Simulation summary

r2SCAN+rVV10//rev-vdW-DF2 gives CH3CH(CH3)OH adspecies on the Si termination of C54 TiSi2(111) (remark: the same calculation in rev-vdW-DF2 missed its lab check on binding energies) an adsorption free energy in the harmonic approximation at 200 °C and 10 Pa of 0.64 eV, an adsorption free energy in the harmonic approximation at 300 °C and 10 Pa of 0.88 eV and an adsorption free energy in the harmonic approximation at 400 °C and 10 Pa of 1.11 eV.
rev-vdW-DF2 predicts that N2 adsorbed on Rh(111) (remark: this method missed its lab check on binding energies) has an adsorption free energy in the harmonic approximation at 200 °C and 10 Pa of 0.46 eV, an adsorption free energy in the harmonic approximation at 300 °C and 10 Pa of 0.68 eV and an adsorption free energy in the harmonic approximation at 400 °C and 10 Pa of 0.90 eV.
optB88-vdW//rev-vdW-DF2 gives Ir(EtCp)(cod) adsorbed on Ir(211) (cod: 1,5-cyclooctadiene) (remark: the same calculation in rev-vdW-DF2 missed its lab check on binding energies) an adsorption free energy in the harmonic approximation at 200 °C and 10 Pa of -2.63 eV, an adsorption free energy in the harmonic approximation at 300 °C and 10 Pa of -2.29 eV and an adsorption free energy in the harmonic approximation at 400 °C and 10 Pa of -1.96 eV.
rev-vdW-DF2 predicts that AlF3/CoAl(110) with mixed Al/Co termination (remark: this method missed its lab check on binding energies) has an adsorption free energy in the harmonic approximation at 200 °C and 10 Pa of -0.59 eV, an adsorption free energy in the harmonic approximation at 300 °C and 10 Pa of -0.33 eV and an adsorption free energy in the harmonic approximation at 400 °C and 10 Pa of -0.08 eV.
rev-vdW-DF2 gives AlCpCl2 adsorbed on Al-terminated RuAl(100) (remark: this method missed its lab check on binding energies) an adsorption free energy in the harmonic approximation at 200 °C and 10 Pa of -1.09 eV, an adsorption free energy in the harmonic approximation at 300 °C and 10 Pa of -0.81 eV and an adsorption free energy in the harmonic approximation at 400 °C and 10 Pa of -0.53 eV.
rev-vdW-DF2 gives CH3CHCHCCH/IrAl(110) with mixed Al/Ir termination (remark: this method missed its lab check on binding energies) an adsorption free energy in the harmonic approximation at 200 °C and 10 Pa of -1.31 eV, an adsorption free energy in the harmonic approximation at 300 °C and 10 Pa of -0.99 eV and an adsorption free energy in the harmonic approximation at 400 °C and 10 Pa of -0.68 eV.
rev-vdW-DF2 predicts that CH4 on Mo(321) (remark: this method missed its lab check on binding energies) has an adsorption free energy in the harmonic approximation at 200 °C and 10 Pa of 0.70 eV, an adsorption free energy in the harmonic approximation at 300 °C and 10 Pa of 0.88 eV and an adsorption free energy in the harmonic approximation at 400 °C and 10 Pa of 1.06 eV.
rev-vdW-DF2 gives BH2OC(CH3)(CHC(CH3)(O)) on Co(0001) (remark: this method missed its lab check on binding energies) an adsorption free energy in the harmonic approximation at 200 °C and 10 Pa of -0.28 eV, an adsorption free energy in the harmonic approximation at 300 °C and 10 Pa of 0.04 eV and an adsorption free energy in the harmonic approximation at 400 °C and 10 Pa of 0.34 eV.
r2SCAN+rVV10//rev-vdW-DF2 predicts that cyclo[CH(SiI3)CHCHCHCH] adsorbed on Ni/Si-terminated NiSi(010) (axes b < a < c) (remark: the same calculation in rev-vdW-DF2 missed its lab check on binding energies) has an adsorption free energy in the harmonic approximation at 200 °C and 10 Pa of -1.37 eV, an adsorption free energy in the harmonic approximation at 300 °C and 10 Pa of -1.03 eV and an adsorption free energy in the harmonic approximation at 400 °C and 10 Pa of -0.70 eV.
r2SCAN+rVV10//rev-vdW-DF2 predicts that CH3CH(CH3)CH3 on Ru(0001) (remark: the same calculation in rev-vdW-DF2 missed its lab check on binding energies) has an adsorption free energy in the harmonic approximation at 200 °C and 10 Pa of 0.40 eV, an adsorption free energy in the harmonic approximation at 300 °C and 10 Pa of 0.63 eV and an adsorption free energy in the harmonic approximation at 400 °C and 10 Pa of 0.84 eV.
r2SCAN+rVV10//rev-vdW-DF2 gives SiF3I on the Si-terminated (10-12) surface of NbSi2 (remark: the same calculation in rev-vdW-DF2 missed its lab check on binding energies) an adsorption free energy in the harmonic approximation at 200 °C and 10 Pa of 0.85 eV, an adsorption free energy in the harmonic approximation at 300 °C and 10 Pa of 1.09 eV and an adsorption free energy in the harmonic approximation at 400 °C and 10 Pa of 1.32 eV.
r2SCAN+rVV10//rev-vdW-DF2 gives the ring species cyclo[CH(SiCl3)CHCHCHCH] adsorbed on Si-terminated PtSi(011), axes ordered b < a < c (remark: the same calculation in rev-vdW-DF2 missed its lab check on binding energies) an adsorption free energy in the harmonic approximation at 200 °C and 10 Pa of -1.00 eV, an adsorption free energy in the harmonic approximation at 300 °C and 10 Pa of -0.69 eV and an adsorption free energy in the harmonic approximation at 400 °C and 10 Pa of -0.38 eV.
optB88-vdW//rev-vdW-DF2 gives Al(C2H5)2Cl on the Al-terminated (110) surface of Al3Ti (remark: the same calculation in rev-vdW-DF2 missed its lab check on binding energies; some starts fell apart, so it may be short-lived) an adsorption free energy in the harmonic approximation at 200 °C and 10 Pa of 0.06 eV, an adsorption free energy in the harmonic approximation at 300 °C and 10 Pa of 0.33 eV and an adsorption free energy in the harmonic approximation at 400 °C and 10 Pa of 0.60 eV.
optB88-vdW//rev-vdW-DF2 predicts that adsorbed SiHF3 on silicon-terminated MoSi2(10-11) (hexagonal polymorph) (remark: the same calculation in rev-vdW-DF2 missed its lab check on binding energies) has an adsorption free energy in the harmonic approximation at 200 °C and 10 Pa of 0.79 eV, an adsorption free energy in the harmonic approximation at 300 °C and 10 Pa of 1.00 eV and an adsorption free energy in the harmonic approximation at 400 °C and 10 Pa of 1.21 eV.
r2SCAN+rVV10//rev-vdW-DF2 gives PH3 adsorbed on Al/Rh-terminated RhAl(110) (remark: the same calculation in rev-vdW-DF2 missed its lab check on binding energies) an adsorption free energy in the harmonic approximation at 200 °C and 10 Pa of -0.65 eV, an adsorption free energy in the harmonic approximation at 300 °C and 10 Pa of -0.42 eV and an adsorption free energy in the harmonic approximation at 400 °C and 10 Pa of -0.20 eV.
optB88-vdW//rev-vdW-DF2 gives SiH3CH2CHCH2 adsorbed on Ni-terminated δ-Ni2Si(100) (axes b < a < c) (remark: the same calculation in rev-vdW-DF2 missed its lab check on binding energies) an adsorption free energy in the harmonic approximation at 200 °C and 10 Pa of -1.16 eV, an adsorption free energy in the harmonic approximation at 300 °C and 10 Pa of -0.85 eV and an adsorption free energy in the harmonic approximation at 400 °C and 10 Pa of -0.55 eV.
optB88-vdW//rev-vdW-DF2 gives CH4 adsorbed on Si-terminated tetragonal WSi2(112) (remark: the same calculation in rev-vdW-DF2 missed its lab check on binding energies) an adsorption free energy in the harmonic approximation at 200 °C and 10 Pa of 0.61 eV, an adsorption free energy in the harmonic approximation at 300 °C and 10 Pa of 0.76 eV and an adsorption free energy in the harmonic approximation at 400 °C and 10 Pa of 0.91 eV.
optB88-vdW//rev-vdW-DF2 gives HfBr3 adsorbed on Hf/N-terminated HfN(100) (remark: the same calculation in rev-vdW-DF2 missed its lab check on binding energies) an adsorption free energy in the harmonic approximation at 200 °C and 10 Pa of -2.89 eV, an adsorption free energy in the harmonic approximation at 300 °C and 10 Pa of -2.60 eV and an adsorption free energy in the harmonic approximation at 400 °C and 10 Pa of -2.32 eV.
optB88-vdW//rev-vdW-DF2 gives SiCl4 on Cu(111) (remark: the same calculation in rev-vdW-DF2 missed its lab check on binding energies) an adsorption free energy in the harmonic approximation at 200 °C and 10 Pa of 0.66 eV, an adsorption free energy in the harmonic approximation at 300 °C and 10 Pa of 0.89 eV and an adsorption free energy in the harmonic approximation at 400 °C and 10 Pa of 1.12 eV.
r2SCAN+rVV10//rev-vdW-DF2 predicts that PF3 on the Si-terminated (111) surface of CoSi2 (remark: the same calculation in rev-vdW-DF2 missed its lab check on binding energies) has an adsorption free energy in the harmonic approximation at 200 °C and 10 Pa of -0.38 eV, an adsorption free energy in the harmonic approximation at 300 °C and 10 Pa of -0.12 eV and an adsorption free energy in the harmonic approximation at 400 °C and 10 Pa of 0.13 eV.
rev-vdW-DF2 gives CH3CH2CH2CH3 on the Al-terminated (001) surface of θ-phase CuAl2 (remark: this method missed its lab check on binding energies) an adsorption free energy in the harmonic approximation at 200 °C and 10 Pa of 0.75 eV, an adsorption free energy in the harmonic approximation at 300 °C and 10 Pa of 0.97 eV and an adsorption free energy in the harmonic approximation at 400 °C and 10 Pa of 1.19 eV.
rev-vdW-DF2 gives atomic Br adsorbed on Al-terminated Al3Ta(110) (remark: this method missed its lab check on binding energies) an adsorption free energy in the harmonic approximation at 200 °C and 10 Pa of -2.45 eV, an adsorption free energy in the harmonic approximation at 300 °C and 10 Pa of -2.25 eV and an adsorption free energy in the harmonic approximation at 400 °C and 10 Pa of -2.05 eV.
RPBE//rev-vdW-DF2 gives SiFI3/CoSi(100) with mixed Co/Si termination (remark: the same calculation in rev-vdW-DF2 missed its lab check on binding energies) an adsorption free energy in the harmonic approximation at 200 °C and 10 Pa of 0.12 eV, an adsorption free energy in the harmonic approximation at 300 °C and 10 Pa of 0.39 eV and an adsorption free energy in the harmonic approximation at 400 °C and 10 Pa of 0.66 eV.
rev-vdW-DF2 predicts that WF3 on W(110) (remark: this method missed its lab check on binding energies) has an adsorption free energy in the harmonic approximation at 200 °C and 10 Pa of -4.00 eV, an adsorption free energy in the harmonic approximation at 300 °C and 10 Pa of -3.71 eV and an adsorption free energy in the harmonic approximation at 400 °C and 10 Pa of -3.43 eV.